First-principles data

amorphous InGaZnO4, Zn atom (bonded to 4 O at 1.90 to 2.25 Å), defect-free, quenched sample 4; r²SCAN (remark: such values missed their lab check; a learned potential made the glass; the sign means little, as η is near 1); C_Q (e²qQ/h) of ⁶⁷Zn 27.0 MHz; asymmetry η_Q of the quadrupole coupling tensor 1